Computed values

reaction MoBr4* + Si* -> MoBr3* + SiBr* on silicon-terminated Mo3Si(110) precovered with 17.7 Si/nm², supercell area of 1.35 nm² by harmonic transition-state theory on optB88-vdW//rev-vdW-DF2 (remark: the same calculation in rev-vdW-DF2 missed its lab check on clean surfaces' barriers; the surface itself rearranges; the barrier may be too high, as the path starts above the reactants' lowest state; the search may have missed a lower arrangement of the layer; a lower path, on which other bonds change too, may exist; the barrier may be too low, as DFT didn't follow the whole path; DFT didn't follow the whole path) → base-10 logarithm of the per-site forward rate constant in s⁻¹ at 200 °C and unit coverages 1.3, base-10 logarithm of the per-site forward rate constant in s⁻¹ at 300 °C and unit coverages 3.3, base-10 logarithm of the per-site forward rate constant in s⁻¹ at 400 °C and unit coverages 4.8